gamma-copper(I) iodide(110) surface, 10.5 Å thick film
functional: DFT-HSE06
EA: 2.7 eV
experiment: CuI (F-43m): electron affinity 2.1 eV

AgCl6Tl2V, (10-10) slab, film thickness ~12 Å, plane indexed on the ordered lattice, F replacing the outermost Cl atoms
functional: DFT-r2SCAN
EA: 4.5 eV

Ca2NH (calcium nitride hydride) (R-3m), (11-20) slab, 7.1 Å thick film
functional: BEEF-vdW
EA: 2.2 eV

CaC4O4 (calcium squarate) (I4_1/amd), (110) slab, 4.9 Å thick film
functional: DFT-PBEsol
EA: 3.3 eV

Ga2SeS (Pm), sheet, 2 layers
functional: rVV10
EA: 4.4 eV

HfSe4Te (P2/m), two-dimensional (2D) nanosheet, 2L
functional: LAK
EA: 4.5 eV

PbSnO3 (lead metastannate) (R-3c), (11-20) slab, 11.6 Å thick film
functional: r2SCAN+rVV10
EA: 4.2 eV

SnO2 (tin dioxide) (Fd-3m), (001) slab, 11.2 Å thick film
functional: DFT-PBEsol
EA: 5.2 eV
experiment: SnO2 (P42/mnm): electron affinity 4.9 eV

Rb4BeP2 (R-3m), (11-20) surface, 14.4 Å film
functional: DFT-r2SCAN
EA: 1.7 eV

CuGaSe3Zn(010) surface (Cm), 7.9 Å thick film
functional: DFT (LDA)
EA: 4.1 eV

Fe5O8(110) surface (C2/m), 4.8 Å thick film
functional: r2SCAN+rVV10
EA: 5.7 eV

ordered In0.4Ga0.6P0.4Sb0.6(010) surface (Cm), 8.5 Å thick film
functional: HISS+SOC
EA: 3.7 eV

HfMo2O8 (hafnium molybdate), two-dimensional (2D) nanosheet
functional: DFT-PBEsol
EA: 5.4 eV

CsRbTlBi (Imm2), (010) surface, 12.5 Å film
functional: DFT-HSE06
EA: 1.6 eV

ordered PtS0.5SeTe0.5 (P2_1), two-dimensional (2D) nanosheet, 3L
functional: DFT-HSE06
remark: doubtful
EA: 4.8 eV

Ba2MnO4(001) surface (I4/mmm), 13.1 Å thick film
functional: HSE03
remark: not the ground state; doubtful
EA: 3.3 eV